Relaxed structures from a DFT study of interstitial O near the interface of amorphous SiO2 on amorphous InGaZnO4

They can include metastable forms and reference structures, such as a clean host or a free molecule. Learned potentials proposed many of the starting structures, and made any amorphous part.

A periodic cell (Ga40In40O301Si70Zn40, charge +2, net moment 2 μB), relaxed in HSE06:
491
Lattice="11 11 0 -11 11 0 0 0 26.3236" pbc="T T T"
O -4.137 4.549 0.03
O 4.734 10.333 0.038
Si -1.704 10.084 0.094
Si 9.301 10.081 0.089
O -6.296 10.315 0.092
O -4.115 15.566 0.058
O -3.396 9.976 0.198
O 7.612 9.969 0.181
O -1.25 11.561 0.35
O 9.749 11.551 0.406
O -4.296 12.914 0.405
O 6.704 12.898 0.433
O 1.562 7.514 0.539
Zn -2.149 13.165 0.52
O 1.55 18.497 0.515
Zn 0.443 5.836 0.552
Zn 8.838 13.15 0.573
O -6.363 14.791 0.564
O 4.627 14.765 0.57
Zn 0.444 16.815 0.561
O 2.173 2.512 0.716
Ga -4.745 11.177 0.698
Ga 6.259 11.155 0.714
O 2.128 13.502 0.716
O -8.936 10.44 0.809
O 2.116 10.437 0.831
In -5.622 5.809 0.91
In 5.394 5.821 0.938
O -1.459 6.074 1
O -1.456 17.058 0.998
O -4.366 7.465 1.118
O 6.672 7.46 1.112
O -1.01 9.087 1.196
O -1.007 20.059 1.172
In -2.391 7.627 1.854
Ga 0.942 8.767 1.906
Zn 3.002 14.87 1.948
In -2.366 18.599 1.892
Ga 0.917 19.754 1.886
Zn 3.021 3.886 1.966
O -1.92 3.265 2.137
O -1.909 14.234 2.114
O 1.08 4.763 2.16
In -9.103 12.028 2.175
In 1.913 12.017 2.2
O 1.074 15.759 2.18
O -4.961 10.847 2.47
O 6.047 10.782 2.486
Zn -6.407 9.438 2.627
O 4.338 5.439 2.708
Zn 4.608 9.396 2.742
O 4.31 16.43 2.676
Ga -0.286 3.644 2.824
O -8.305 8.496 2.817
Ga -0.29 14.632 2.832
O 2.732 8.485 2.867
O -0.004 7.532 3.1
O 0.75 10.284 3.141
O -0.021 18.517 3.097
O -4.989 13.891 3.202
O 5.996 13.868 3.188
O 0.722 21.268 3.158
O 0.463 2.044 3.29
O -7.506 10.977 3.313
O 0.462 13.04 3.326
O 3.517 10.942 3.39
Zn -3.133 13.511 3.362
O 3.144 13.521 3.401
Zn 7.867 13.568 3.418
O -7.859 13.564 3.452
O -2.848 8.582 3.629
O 8.167 8.548 3.671
Zn 3.66 18.028 3.714
Zn 0.846 5.945 3.83
Zn 3.675 7.017 3.781
Zn -3.585 10.342 3.803
Zn 7.459 10.324 3.811
Ga 5.553 15.54 3.783
Ga -5.43 15.551 3.831
O -3.99 5.658 3.884
Zn 0.837 16.936 3.865
In 5.062 12.209 3.993
In -5.978 12.253 3.987
O -3.964 16.649 3.964
Ga -8.746 9.869 4.13
O -5.884 8.285 4.178
Ga 2.233 9.866 4.183
O -2.455 11.895 4.2
O 8.562 11.904 4.172
O 5.155 8.236 4.309
O -0.611 4.579 4.459
O -0.64 15.569 4.458
In -0.355 0.646 4.603
In -0.371 11.648 4.633
Zn -4.188 7.45 4.77
In -1.057 8.198 4.761
In -1.021 19.204 4.782
Zn 6.88 7.423 4.886
O 2.406 6.166 4.959
O 2.433 17.188 4.961
Ga 2.551 13.197 5.13
O -4.824 10.95 5.236
Ga -8.449 13.208 5.174
In -2.546 5.018 5.306
O 6.255 10.926 5.274
O -9.282 11.565 5.409
O 1.71 11.574 5.427
In -2.56 15.948 5.386
O 7.364 14.255 5.543
O -6.222 15.617 5.498
O 4.781 15.604 5.464
O -3.705 14.216 5.629
O 2.528 9.031 5.749
O -8.344 9.068 5.701
O -0.637 9.909 5.718
O -0.784 20.959 5.736
O -2.44 7.01 5.827
Zn -5.975 9.407 5.874
O -6.76 12.871 5.907
O 4.252 12.877 5.859
O -2.331 17.947 5.866
Zn 5.146 9.337 5.968
O 0.138 7.077 6.147
O 1.857 14.596 6.136
O 0.249 18.122 6.13
O -0.852 1.911 6.247
Zn -0.098 14.69 6.236
O 1.878 3.569 6.266
Zn -0.121 3.721 6.269
Ga 3.145 4.989 6.29
In -3.117 12.267 6.298
In 7.975 12.279 6.26
O -0.922 12.917 6.276
Ga 3.146 15.947 6.282
Ga 1.853 7.523 6.527
Ga 1.984 18.548 6.495
Ga 5.712 14.547 6.69
O -4.85 7.983 6.81
Ga -5.31 14.589 6.782
O 6.319 8 6.999
O -1.565 4.831 7.273
In -8.948 10.529 7.268
In 2.032 10.521 7.296
O -1.484 15.788 7.31
O 3.189 17.431 7.413
O 2.899 6.352 7.477
Ga -1.047 6.673 7.522
O 4.274 10.138 7.507
O -6.729 10.195 7.544
O -2.98 10.568 7.499
O 6.213 12.9 7.471
Ga -0.973 17.676 7.473
Zn -1.108 9.95 7.59
Ga -6.451 12.017 7.65
Ga 4.614 11.963 7.554
O -4.841 12.9 7.619
O -4.346 15.943 7.734
Zn -0.999 20.949 7.651
O -4.51 4.901 7.786
Ga -3.572 8.841 7.804
O 8.026 10.723 7.771
O -6.964 14.93 7.937
O 3.962 14.914 7.925
Zn -5.745 6.676 7.993
Ga 7.564 8.912 7.981
O 1.618 8.648 8.248
O 2.878 12.249 8.217
O -8.204 12.291 8.242
Zn -0.558 12.733 8.241
O -1.728 19.212 8.243
O 1.667 19.646 8.185
Zn -0.51 1.741 8.262
O -1.88 8.163 8.282
Zn 5.799 6.645 8.444
O -10.643 11.026 8.437
O 0.287 10.997 8.412
O 8.613 13.263 8.36
Ga 2.447 3.061 8.493
O -2.461 13.21 8.502
Ga -3.028 4.01 8.582
Ga 2.511 13.969 8.642
Ga -2.969 15.025 8.62
O 0.62 3.338 8.771
O 0.676 14.242 8.823
O 0.388 17.182 8.766
O 0.283 6.288 8.87
Ga 7.159 12.262 9.176
In 2.329 6.968 9.428
O 5.348 11.605 9.438
Ga -4.102 12.454 9.412
In 2.262 18.004 9.415
O -6.65 7.628 9.497
O 4.389 7.595 9.499
O -4.275 9.016 9.508
In 4.845 9.555 9.644
Ga -0.169 15.693 9.648
Ga -0.224 4.742 9.669
O 6.901 8.933 9.705
In -6.293 9.629 9.667
O -5.856 11.694 9.687
Zn 5.084 15.213 9.693
Zn 0.578 9.362 9.79
O -2.069 4.859 9.93
O 6.739 14.11 9.903
Zn -6.115 15.101 9.858
O -4.324 14.279 9.95
O -2.012 15.907 9.966
Zn 0.948 20.659 9.998
O -7.819 14.028 10.291
O 3.296 13.997 10.389
O -1.075 10.021 10.511
O -4.732 17.024 10.473
O 3.449 5.572 10.632
O -4.877 5.818 10.553
O 3.353 16.642 10.604
O -8.125 10.133 10.732
In -2.771 8.925 10.841
O 7.761 11.567 10.795
O -0.663 21.294 10.863
In 8.403 9.542 11.025
O 3.388 10.315 11.003
O -3.233 11.755 10.967
O 1.045 11.855 10.996
In -7.845 12.125 11.01
In 4.089 12.225 11.021
O 1.439 8.098 11.103
O 1.389 19.008 11.143
Ga -3.197 5.581 11.241
Ga -3.061 16.865 11.237
Ga -6.289 6.719 11.299
Ga -1.391 11.621 11.346
O 0.57 15.913 11.34
O 0.532 4.971 11.351
Ga 4.782 6.659 11.394
O -1.21 13.46 11.359
O -1.279 2.457 11.459
Zn 2.365 4.24 11.563
Zn 2.456 15.301 11.584
O -2.268 7.08 11.699
O -2.034 18.312 11.701
Ga -0.435 0.858 11.849
O 1.348 12.697 11.777
In 7.665 13.43 11.791
In -3.273 13.799 11.822
O 1.272 1.565 11.981
O -6.285 8.424 12.095
O 4.794 8.33 12.189
O 5.571 13.114 12.24
O -5.255 13.513 12.405
In 0.176 17.875 12.388
In 0.352 6.842 12.456
Zn -0.507 3.815 12.598
O -3.451 4.39 12.615
Zn -0.403 14.759 12.588
O -3.382 15.703 12.643
In 2.793 9.048 12.695
O -3.501 9.352 12.749
In -8.301 8.911 12.767
O 7.559 9.449 12.944
O 4.587 5.603 13.123
O -1.171 10.957 13.095
O -7.384 12.144 13.071
O 4.575 16.668 13.13
O 3.443 12.235 13.328
O 2.266 6.849 13.403
O 9.918 10.994 13.418
O 2.423 4.152 13.497
O -0.641 8.358 13.492
O 2.454 15.199 13.545
O 2.213 17.862 13.461
O -0.779 5.496 13.647
Zn -2.513 7.807 13.593
Ga -5.259 9.135 13.553
Ga 5.755 9.082 13.627
O 1.307 10.131 13.619
O -5.078 11.091 13.633
Zn -3.142 11.16 13.569
Si -5.871 12.516 13.561
O -0.714 16.44 13.639
Zn -2.468 18.856 13.632
Si 5.041 12.457 13.666
O -0.573 19.344 13.73
O -9.627 10.128 13.772
O 5.833 11.053 13.783
Si 3.139 5.575 13.934
Si -0.236 9.876 13.916
Zn 7.868 11.111 13.93
O -2.656 13.048 13.918
In 1.875 2.018 13.999
O 8.181 13.006 14.029
In -5.028 15.186 13.983
In 6.024 15.31 14.013
Si 3.153 16.649 13.977
O -0.176 2.662 14.129
O 0.011 13.584 14.09
Si -0.159 20.852 14.158
O 6.69 7.67 14.49
O -4.334 7.764 14.517
O -6.906 9.194 14.549
In 2.078 13.322 14.456
O 4.068 9.197 14.586
O -5.837 13.475 14.829
O 5.208 13.605 14.752
Si -1.426 13.469 14.904
Si -1.562 2.501 14.959
Si -1.235 5.406 15.2
Si -1.17 16.393 15.193
O -2.309 6.628 15.444
O -1.956 3.993 15.486
O 3.438 5.621 15.517
O -0.783 10.007 15.457
O -1.793 14.938 15.48
O -2.286 17.562 15.46
O -4.565 16.214 15.62
O 3.477 16.61 15.554
O -4.61 5.335 15.664
Si -3.944 6.758 15.739
Si -3.935 17.648 15.707
O -0.636 20.999 15.716
O -8.89 12.939 15.96
O 0.045 5.604 16.139
Si -6.906 9.662 16.121
Si 4.074 9.694 16.142
O -1.188 12.484 16.142
O 0.12 16.623 16.121
O -1.277 1.526 16.21
O -5.591 10.579 16.302
O 5.382 10.621 16.336
O 7.896 10.762 16.445
O 2.019 13.082 16.392
O -3.087 10.783 16.546
O -8.227 10.462 16.555
O 2.782 10.563 16.559
Si -1.475 10.956 16.57
Si 9.511 10.99 16.658
Si 3.594 5.101 17.05
O 6.696 7.338 17.112
O -6.707 8.415 17.116
O 4.278 8.465 17.148
O -6.611 14.723 17.089
O 4.408 14.695 17.124
Si 3.651 16.107 17.095
O -4.254 7.417 17.169
Si -8.527 11.956 17.152
Si -4.482 11.184 17.291
Si 6.537 11.181 17.286
Si 2.532 11.949 17.393
O -4.695 12.777 17.441
O 6.365 12.784 17.445
Si 0.613 16.49 17.647
O 2.094 4.935 17.651
Si 0.573 5.475 17.652
O 2.147 15.983 17.685
Si -5.679 7.493 17.948
Si 5.293 7.473 17.919
O 4.455 6.105 17.986
O -0.903 10.668 18.038
O -7.226 12.402 18.023
Si -6.051 13.51 17.97
Si 5.03 13.522 18.029
O 4.543 17.086 18.022
O 9.905 10.74 18.186
O -9.744 11.884 18.21
O 3.9 12.371 18.153
O 0.537 6.969 18.279
O 0.534 17.974 18.29
O -0.418 4.514 18.498
O 1.436 11.727 18.543
O -0.366 15.486 18.454
O 6.516 10.504 18.749
O -4.558 10.528 18.768
Si -0.086 0.679 19.05
Si -0.068 11.596 19.078
O -0.864 12.997 19.188
O -0.921 2.041 19.279
O -5.26 8.079 19.4
O 5.765 8.057 19.36
O -5.669 14.079 19.441
O 5.426 14.126 19.474
O 2.565 8.113 19.573
O 2.567 19.082 19.622
Si 1.146 7.346 19.715
Si -0.622 14.499 19.709
Si 1.123 18.354 19.735
Si -0.679 3.547 19.767
Si -5.158 9.616 19.948
Si 5.872 9.591 19.914
O 4.333 9.954 20.28
O -6.695 9.949 20.351
O 3.14 15.003 20.437
O 3.09 3.911 20.497
O 1.391 5.983 20.525
O 0.153 8.311 20.543
O 0.017 10.923 20.53
O -10.741 10.999 20.458
O 0.138 19.364 20.52
O -1.87 15.015 20.62
O 1.313 16.984 20.557
O 0.615 3.504 20.716
O -1.927 4.065 20.679
O 0.681 14.456 20.654
Si -6.321 14.828 20.695
Si 4.716 14.858 20.711
Si 3.298 8.845 20.825
O 5.184 5.362 20.858
Si -7.705 8.811 20.88
O 5.265 16.367 20.91
Si 1.756 4.54 21.114
Si 1.773 15.54 21.083
O -4.306 9.811 21.292
O 6.696 9.784 21.276
Si 0.578 20.699 21.34
Si 0.552 9.658 21.361
O 2.148 9.633 21.64
O 4.005 7.684 21.725
O -8.855 9.562 21.726
O -6.992 7.65 21.769
O -6.013 14.01 22.049
Si -6.015 6.413 22.105
Si 4.961 6.422 22.055
O 4.945 14.006 22.06
Si -2.166 14.965 22.209
Si -2.211 3.937 22.265
O 6.429 6.963 22.407
O -4.57 6.992 22.477
O -3.436 14.034 22.517
O 7.525 13.985 22.539
O 1.875 4.742 22.707
O 1.916 15.697 22.678
O -0.209 20.813 22.723
O -2.127 8.004 22.841
O -0.141 9.7 22.799
Si -4.23 10.385 22.816
Si 6.727 10.364 22.801
O -2.154 19.058 22.822
O 6.029 11.817 22.911
O -4.884 11.855 22.944
O -2.463 16.436 22.859
O -0.87 3.425 23.002
O -2.52 5.383 22.971
Si 6.091 13.413 23.021
Si -4.858 13.454 23.016
O -0.831 14.464 22.966
O -2.638 10.577 23.101
O 8.304 10.616 23.119
Si -3.171 6.85 23.22
Si -3.171 17.864 23.16
O 4.325 5.592 23.321
Si -1.574 9.417 23.432
Si 9.396 9.472 23.407
O 4.348 16.561 23.354
Si 2.894 5.068 23.9
O -4.906 9.405 23.884
O 6.075 9.353 23.854
Si 2.896 16.052 23.896
O 5.777 13.886 24.542
O -5.188 13.952 24.526
Si -0.454 14.478 24.54
Si -0.457 3.461 24.568
O 2.338 17.342 24.725
O 0.713 2.382 24.835
O 2.96 3.692 24.772
O 2.351 6.334 24.773
O -3.424 6.885 24.832
O 0.697 13.382 24.816
O 2.938 14.696 24.794
O -3.429 17.864 24.776
O -1.364 9.343 25.021
O -1.341 20.394 24.992
O -8.186 9.089 25.076
O 2.821 9.089 25.082
O -8.05 11.918 25.119
O 2.934 11.919 25.115
O -0.14 4.952 25.165
O -0.133 15.959 25.158
O -1.888 3.192 25.322
O -1.9 14.215 25.27
Si 2.229 2.375 25.419
Si 2.204 13.369 25.421
In -4.803 8.433 25.625
In 6.209 8.426 25.619
In -2.312 5.264 25.674
Si 2.755 7.586 25.721
In -2.309 16.286 25.655
Si 2.739 18.576 25.696
Si -7.883 10.478 25.894
Si 3.138 10.484 25.891
Si -5.05 14.247 26.104
Si 5.937 14.214 26.111
O -6.706 7.282 26.171
O 4.31 7.295 26.197

A periodic cell (Ga40In40O301Si70Zn40, charge +1, net moment 1 μB), relaxed in HSE06:
491
Lattice="11 11 0 -11 11 0 0 0 26.3236" pbc="T T T"
O -4.133 4.547 0.02
O 4.736 10.332 0.041
O -4.117 15.567 0.05
Si -1.704 10.085 0.091
Si 9.301 10.082 0.084
O -6.293 10.318 0.099
O -3.396 9.977 0.188
O 7.612 9.969 0.173
O -1.258 11.563 0.354
O 9.744 11.555 0.391
O -4.298 12.915 0.399
O 6.706 12.897 0.421
O 1.562 7.511 0.543
O 1.558 18.494 0.515
Zn 0.45 5.829 0.561
Zn -2.157 13.167 0.556
Zn 8.836 13.154 0.59
O -6.363 14.794 0.565
O 4.631 14.765 0.561
Zn 0.448 16.812 0.573
O 2.181 2.514 0.724
Ga -4.74 11.179 0.703
Ga 6.262 11.156 0.714
O 2.136 13.5 0.718
O -8.936 10.444 0.811
O 2.115 10.443 0.832
In -5.609 5.808 0.907
In 5.401 5.82 0.946
O -1.451 6.069 1.007
O -1.453 17.058 1.002
O -4.34 7.455 1.115
O 6.682 7.458 1.115
O -1.008 9.082 1.186
O -1.003 20.065 1.169
In -2.369 7.619 1.883
Ga 0.94 8.763 1.917
In -2.353 18.602 1.903
Ga 0.928 19.76 1.889
Zn 3.021 3.893 1.982
Zn 3.007 14.873 1.951
O -1.924 3.259 2.156
O 1.081 4.764 2.169
In -9.094 12.031 2.187
In 1.912 12.019 2.208
O -1.923 14.227 2.151
O 1.072 15.753 2.184
O -4.945 10.849 2.474
O 6.058 10.783 2.482
Zn -6.392 9.444 2.632
O 4.338 5.44 2.708
Zn 4.617 9.397 2.743
O 4.321 16.426 2.665
Ga -0.286 3.645 2.833
O -8.3 8.502 2.813
Ga -0.294 14.628 2.848
O 2.728 8.484 2.865
O -0.023 7.533 3.108
O 0.75 10.28 3.148
O -0.022 18.522 3.089
O -10.263 10.276 3.16
O -4.99 13.892 3.199
O 6.008 13.864 3.177
O 0.46 2.042 3.287
O -7.494 10.983 3.309
O 0.457 13.033 3.33
O 3.525 10.943 3.378
Zn -3.13 13.518 3.437
O 3.15 13.522 3.398
O -7.854 13.57 3.468
Zn 7.878 13.561 3.458
O -2.835 8.589 3.645
O 8.177 8.555 3.676
Zn 3.67 18.028 3.699
Zn 3.672 7.021 3.788
Zn -3.588 10.342 3.83
Zn 7.46 10.327 3.819
Ga 5.574 15.539 3.77
Ga -5.429 15.551 3.834
O -3.969 5.658 3.874
Zn 0.837 5.952 3.852
Zn 0.832 16.939 3.873
In 5.066 12.213 3.995
In -5.967 12.255 3.999
O -3.964 16.651 3.969
Ga -8.732 9.875 4.133
O -5.873 8.275 4.159
Ga 2.243 9.868 4.181
O -2.445 11.878 4.238
O 8.58 11.888 4.198
O 5.156 8.237 4.299
O -0.608 4.579 4.466
O -0.641 15.579 4.46
In -0.332 0.649 4.621
In -0.358 11.642 4.664
Zn -4.182 7.446 4.775
In -1.048 8.219 4.791
In -1.011 19.206 4.786
Zn 6.879 7.426 4.892
O 2.443 17.198 4.94
O 2.408 6.166 4.958
Ga 2.569 13.212 5.134
O -4.847 10.935 5.241
Ga -8.417 13.225 5.2
In -2.547 5.017 5.321
O 6.244 10.924 5.265
O -9.245 11.58 5.418
O 1.738 11.584 5.413
O 4.799 15.619 5.441
In -2.566 15.955 5.401
O 7.372 14.24 5.534
O -6.221 15.625 5.499
O -3.691 14.199 5.605
O 2.56 9.034 5.742
O -8.309 9.072 5.697
O -0.673 20.94 5.745
O -2.429 7.01 5.832
O -0.57 9.903 5.77
Zn -5.992 9.393 5.875
O -6.721 12.904 5.932
O 4.272 12.897 5.866
O -2.328 17.957 5.864
Zn 5.135 9.344 5.966
O 1.87 14.616 6.116
O 0.26 18.1 6.115
O 0.154 7.077 6.157
Zn -0.082 14.711 6.242
O -0.829 1.912 6.257
O 1.895 3.581 6.285
Zn -0.104 3.72 6.273
Ga 3.152 5.015 6.3
In -3.077 12.273 6.342
In 7.987 12.278 6.284
O -0.899 12.938 6.278
Ga 3.162 15.968 6.259
Ga 1.987 18.559 6.489
Ga 1.857 7.558 6.56
Ga 5.693 14.545 6.691
O -4.854 7.968 6.788
Ga -5.321 14.564 6.773
O 6.311 7.99 6.978
O -1.545 4.822 7.269
In -8.928 10.539 7.277
In 2.046 10.538 7.281
O -1.48 15.79 7.299
O 3.188 17.441 7.4
O 2.921 6.382 7.483
Ga -1.029 6.665 7.536
O 4.28 10.155 7.509
O -2.934 10.531 7.459
O 6.216 12.898 7.487
Ga -0.959 17.673 7.475
O -6.718 10.196 7.56
Ga 4.61 11.976 7.588
O -4.81 12.899 7.639
Zn -1.063 9.914 7.678
O 8.063 10.681 7.71
Ga -6.413 12.01 7.683
O -4.339 15.931 7.703
Zn -0.981 20.943 7.654
O -4.474 4.9 7.75
Ga -3.568 8.828 7.775
O -6.951 14.949 7.949
O 3.992 14.94 7.874
Zn -5.734 6.654 7.99
Ga 7.572 8.893 7.954
O 2.871 12.284 8.216
Zn -0.52 12.758 8.247
O -1.72 19.202 8.24
O 1.661 19.65 8.162
Zn -0.509 1.737 8.277
O -1.896 8.128 8.298
O 1.625 8.685 8.259
O -8.171 12.301 8.258
Zn 5.769 6.638 8.417
O -10.625 11.03 8.444
O 0.326 11.038 8.384
O 8.606 13.243 8.351
Ga 2.467 3.072 8.505
O -2.44 13.204 8.498
Ga -3.008 4.007 8.563
Ga 2.534 14.017 8.618
Ga -2.972 15.022 8.615
O 0.635 3.324 8.789
O 0.699 14.287 8.792
O 0.389 17.191 8.764
O 0.308 6.268 8.86
Ga 7.101 12.309 9.211
In 2.312 7.015 9.438
In 2.254 18.029 9.41
O -6.635 7.624 9.477
O 4.394 7.611 9.496
O -4.253 9.017 9.484
O 5.288 11.644 9.477
Ga -4.06 12.452 9.467
Ga -0.21 4.735 9.674
O 6.907 8.939 9.679
In -6.262 9.619 9.686
In 4.859 9.576 9.655
O -5.809 11.685 9.704
Zn 5.096 15.166 9.74
Ga -0.176 15.701 9.651
O -2.056 4.858 9.913
Zn 0.778 9.609 9.925
O 6.773 14.131 9.906
Zn -6.089 15.115 9.868
O -2.022 15.949 9.931
O -4.296 14.286 9.952
Zn 0.954 20.689 10.008
O -7.794 14.041 10.303
O 3.408 14.099 10.323
O -1.059 10.046 10.424
O -4.758 17.008 10.448
O 3.421 5.601 10.629
O -4.887 5.798 10.552
O 3.296 16.707 10.639
O -8.112 10.143 10.71
In -2.681 8.894 10.756
O 7.757 11.565 10.777
O -0.669 21.311 10.859
In 8.404 9.543 11.002
O 3.327 10.238 10.957
O -3.126 11.798 11.016
In -7.845 12.131 11.005
In 3.849 12.21 11.039
O 1.438 8.116 11.128
O 0.827 11.648 11.065
O 1.377 19.041 11.144
Ga -3.195 5.565 11.227
Ga -3.076 16.882 11.21
Ga -6.297 6.718 11.284
Ga -1.169 11.693 11.318
O -1.189 13.568 11.322
O 0.58 15.953 11.322
O 0.526 4.967 11.36
Ga 4.768 6.679 11.371
O -1.3 2.457 11.471
O 1.577 12.593 11.514
Zn 2.444 15.287 11.549
Zn 2.369 4.258 11.562
O -2.232 7.051 11.675
O -2.038 18.321 11.679
In 7.637 13.409 11.812
In -3.217 13.846 11.832
Ga -0.44 0.867 11.852
O 1.27 1.567 11.976
O -6.304 8.42 12.08
O 4.8 8.338 12.188
O 5.527 13.054 12.174
In 0.329 6.848 12.443
O -5.228 13.521 12.388
In 0.174 17.874 12.374
Zn -0.526 3.818 12.6
O -3.462 4.381 12.608
O -3.54 9.309 12.626
Zn -0.32 14.749 12.576
O -3.407 15.755 12.637
In 2.781 9.043 12.713
In -8.307 8.888 12.767
O 7.57 9.439 12.922
O 4.573 5.616 13.115
O -1.165 10.946 13.067
O -7.377 12.168 13.06
O 4.557 16.651 13.119
Zn -3.161 11.177 13.239
O 3.467 12.142 13.333
O 2.245 6.853 13.413
O 9.926 10.991 13.421
O 2.42 4.158 13.498
Zn -2.528 7.834 13.544
O -0.657 8.361 13.485
Ga -5.255 9.145 13.518
Si -5.854 12.523 13.538
O 2.44 15.152 13.51
O 2.193 17.836 13.454
Ga 5.764 9.083 13.62
O -5.075 11.088 13.579
Si 5.061 12.43 13.624
O -0.702 16.43 13.628
Zn -2.469 18.844 13.614
O -0.788 5.495 13.651
O 1.305 10.122 13.676
O -0.576 19.338 13.726
O -9.623 10.113 13.772
O 5.869 11.038 13.794
Si 3.13 5.586 13.933
Si -0.252 9.879 13.919
Zn 7.887 11.093 13.923
O -2.68 13.041 13.869
In 1.883 2.036 13.989
O 8.186 12.994 14.028
In -5.038 15.195 13.96
In 6.007 15.317 14.003
Si 3.126 16.607 13.952
O -0.176 2.662 14.129
O -0.02 13.542 14.067
Si -0.156 20.843 14.156
In 2.019 13.208 14.338
O 6.7 7.684 14.497
O -4.305 7.805 14.509
O -6.901 9.195 14.53
O 4.075 9.19 14.586
O 5.239 13.585 14.703
O -5.829 13.475 14.813
Si -1.463 13.444 14.868
Si -1.562 2.498 14.957
Si -1.244 5.406 15.201
Si -1.174 16.369 15.174
O -1.812 14.919 15.447
O -2.285 17.543 15.448
O -1.963 3.988 15.485
O 3.432 5.63 15.517
O -2.307 6.628 15.459
O -0.809 9.995 15.455
O 3.448 16.581 15.531
O -4.628 5.369 15.637
O -4.583 16.22 15.606
Si -3.939 6.781 15.727
Si -3.931 17.643 15.7
O -0.634 20.991 15.715
O -8.894 12.951 15.953
O 0.041 5.589 16.139
Si -6.908 9.67 16.098
Si 4.076 9.684 16.141
O -1.238 12.473 16.121
O 0.106 16.591 16.119
O -1.279 1.52 16.21
O -5.6 10.593 16.287
O 5.379 10.617 16.341
O 2.067 13.063 16.294
O -8.232 10.469 16.531
O 7.898 10.751 16.45
O 2.78 10.537 16.572
O -3.098 10.746 16.61
Si -1.498 10.944 16.564
Si 9.512 10.983 16.655
Si 3.595 5.103 17.045
O 6.711 7.322 17.116
O -6.722 8.426 17.101
O 4.292 8.452 17.144
Si -8.528 11.96 17.136
O -6.616 14.721 17.079
O 4.43 14.699 17.103
Si 3.641 16.094 17.07
O -4.269 7.427 17.16
Si -4.498 11.182 17.294
Si 6.538 11.175 17.284
Si 2.536 11.959 17.344
O -4.698 12.779 17.436
O 6.373 12.779 17.442
Si 0.572 5.466 17.649
Si 0.61 16.465 17.639
O 2.097 4.939 17.655
O 2.143 15.954 17.679
Si -5.699 7.497 17.93
Si 5.306 7.462 17.915
O 4.463 6.096 17.989
O -0.885 10.671 18.023
O -7.23 12.403 18.014
Si -6.055 13.51 17.959
Si 5.032 13.52 18.01
O 4.52 17.091 17.994
O 3.897 12.378 18.124
O 9.909 10.732 18.184
O -9.744 11.883 18.198
O 0.526 6.96 18.279
O 0.538 17.954 18.279
O -0.41 4.5 18.501
O 1.427 11.795 18.493
O -0.37 15.476 18.465
O -4.617 10.543 18.777
O 6.515 10.502 18.751
Si -0.079 0.67 19.043
Si -0.059 11.609 19.052
O -0.883 12.993 19.199
O -0.915 2.029 19.288
O 5.772 8.05 19.358
O -5.29 8.079 19.389
O -5.678 14.079 19.433
O 5.417 14.119 19.463
O 2.559 8.1 19.572
O 2.559 19.065 19.625
Si 1.135 7.341 19.713
Si -0.628 14.491 19.719
Si 1.113 18.338 19.727
Si -0.671 3.536 19.77
Si -5.189 9.612 19.949
Si 5.87 9.584 19.911
O 4.329 9.941 20.275
O -6.721 9.939 20.372
O -10.723 10.985 20.447
O 3.135 14.999 20.438
O 3.092 3.927 20.502
O 1.371 5.983 20.535
O 0.146 8.315 20.535
O 0.063 10.931 20.502
O 0.123 19.351 20.505
O -1.872 15.013 20.634
O 1.297 16.973 20.558
O 0.622 3.495 20.723
O -1.92 4.054 20.681
O 0.675 14.445 20.666
Si -6.319 14.824 20.692
Si 4.711 14.85 20.701
Si 3.297 8.83 20.82
O 5.202 5.352 20.861
Si -7.719 8.786 20.889
O 5.266 16.357 20.904
Si 1.753 4.543 21.12
Si 1.767 15.532 21.085
Si 0.557 9.662 21.348
O -4.326 9.8 21.289
O 6.688 9.777 21.277
Si 0.569 20.681 21.332
O 2.15 9.613 21.645
O 4.006 7.669 21.718
O -8.873 9.523 21.741
O -6.996 7.629 21.773
O -6.015 13.998 22.042
O 4.946 13.997 22.049
Si -6.01 6.398 22.104
Si 4.965 6.412 22.055
Si -2.17 14.955 22.222
Si -2.207 3.93 22.267
O 6.428 6.959 22.415
O -4.564 6.981 22.47
O -3.44 14.021 22.524
O 7.525 13.981 22.537
O 1.872 4.743 22.713
O 1.918 15.699 22.679
O -0.225 20.811 22.708
O -2.124 8.004 22.837
O -0.152 9.719 22.777
Si -4.243 10.375 22.812
Si 6.717 10.357 22.802
O -2.156 19.048 22.822
O 6.025 11.813 22.909
O -2.469 16.425 22.873
O -0.871 3.415 23.011
O -2.511 5.381 22.963
O -4.897 11.845 22.95
Si -4.866 13.445 23.017
Si 6.09 13.41 23.016
O -0.838 14.453 22.983
O -2.65 10.573 23.088
O 8.293 10.607 23.122
Si -3.165 6.846 23.214
Si -3.173 17.857 23.168
O 4.326 5.583 23.319
Si -1.578 9.423 23.421
Si 9.389 9.466 23.406
O 4.357 16.545 23.353
Si 2.894 5.066 23.904
O 6.064 9.348 23.856
O -4.909 9.39 23.883
Si 2.901 16.048 23.896
O 5.775 13.886 24.533
O -5.198 13.952 24.523
Si -0.456 3.459 24.576
Si -0.455 14.472 24.556
O 2.351 17.341 24.724
O 0.715 2.381 24.845
O 2.96 3.69 24.775
O 2.358 6.335 24.776
O -3.415 6.882 24.826
O 0.699 13.377 24.824
O 2.939 14.69 24.792
O -3.427 17.865 24.783
O -1.361 9.357 25.01
O -1.338 20.391 24.988
O -8.18 9.089 25.081
O 2.822 9.088 25.088
O -8.047 11.919 25.123
O 2.938 11.917 25.115
O -0.134 4.952 25.165
O -0.128 15.956 25.164
O -1.883 3.194 25.335
O -1.894 14.211 25.297
Si 2.232 2.375 25.428
Si 2.208 13.365 25.425
In -4.787 8.432 25.631
In 6.21 8.426 25.626
In -2.306 5.268 25.681
Si 2.758 7.585 25.729
In -2.306 16.285 25.664
Si 2.749 18.575 25.7
Si -7.879 10.479 25.9
Si 3.139 10.484 25.896
Si -5.053 14.247 26.102
Si 5.939 14.213 26.104
O -6.695 7.284 26.174
O 4.313 7.295 26.204
